First-principles data

* antipolar Pbca-ZrO<sub>2</sub> with 6.25% of the host cations replaced by gallium and 1.56% of the oxygen sites left vacant to compensate, clamped to the polar phase's (001) plane at -3% biaxial strain, in its own lowest orientation, one quasi-random Zr30Ga2O63 cell: DFT (LDA) (remark: not checked against measurements) theoretical E<sub>g</sub> (counting any defect levels) 3.48 eV
* product complex of the gas-phase protolysis MnCp2 + CH3C(O)OH → Mn(CH3C(O)O)Cp + CpH, sextet: r2SCAN-D4//ωB97X-D3(BJ) (remark: not checked against measurements; a ground state's spin is unsure) enthalpy relative to the separated reactants at 298 K -75.7 kJ/mol
* Cl on O's site in amorphous InGaZnO4 of low density (5.24 g/cm³): DD-PBE0 (remark: a learned potential made the glass; not checked against measurements) O vacancy filling energy standard deviation across sites (½Cl<sub>2</sub> as the source, initial charge +2, final charge +1, Fermi energy at the CBM) 0.42 eV
* amorphous InGaO_x (In/Ga = 1/5), Ga atom (bonded to 5 O at 1.87 to 2.12 Å), defect-free, quenched sample 7: r2SCAN with semicore states (remark: such values missed their lab check; a learned potential made the glass) ⁷¹Ga quadrupolar coupling constant C_Q 25.5 MHz
* amorphous GaZnO_x (Ga/Zn = 1/1), O atom (neighbours Ga at 1.85 Å (which has 4 O), Ga at 1.92 Å (4 O), Ga at 2.01 Å (5 O), Zn at 2.22 Å (4 O); 2.58 Å from the defect) at an O vacancy (charge +2; the missing O was bonded to 1 Ga and 3 Zn; nearest metals Ga at 2.1 Å, Zn at 2.2 Å, Zn at 2.2 Å, Zn at 2.2 Å and Ga at 3.0 Å), 1 eV broadening, energy scale calibrated to ZnO's measured peak: LAK with a full core hole on r2SCAN geometries (remark: not checked against measurements; a learned potential made the glass; includes a lasting rearrangement of the glass) O K-edge σ<sub>abs</sub> at peak 1 of 3 1.36 Mb, O K-edge XANES peak height (absolute cross section, 2nd of 3 peaks) 0.81 Mb, O K-edge XAS peak height (absolute cross section, 3rd of 3 peaks) 0.97 Mb
* α-cristobalite SiO<sub>2</sub>(101) slab bearing 4.9 single silanols (≡Si-OH) per square nanometer of surface, band of the bend of OH bonded to Si (the lower in wavenumber of 2 such; one mode per cell) at the reacting site after the step O-HfCl3* + NH3 → O-HfCl2(NH2)* + HCl (earlier: HfCl4 binds at O-H and loses Cl as HCl), 1.6 nm² cell: r2SCAN+rVV10 (remark: the product may have lower forms) weight of the assigned motion in the band 71 %
* InP (F-43m), recoiling In atom, bonded to 4 P, 144-atom cell at 0 K, kicked along [0.27 -0.77 1], 48° from pointing at a bonded neighbour, on a line that passes 1.0 Å from the In atom 4.0 Å ahead, one trajectory after a recoil of 15.7 eV: DFT-r2SCAN (remark: not checked against measurements) stored energy of the relaxed damage 5.48 eV
* F-terminated amorphous Al<sub>2</sub>O<sub>3</sub> (7.2 F nm⁻²), Si atom (in Cl2HSi; bonded to H and 2 Cl, and to O of the surface) of reacted SiHCl3 (split into Cl2HSi (on O) and Cl (on Al)), coverage 0.90 per nm²: HSE06 ΔSCF on r2SCAN+rVV10 geometries (remark: its lab check passed, but had no case like this; one small patch, and a learned potential made the glass; the surface is metastable, as it has a lower form; other products may be lower) Si 2p3/2 binding energy (referenced to the vacuum level of the adsorbate-free surface, calibrated to one measured line) 109.16 eV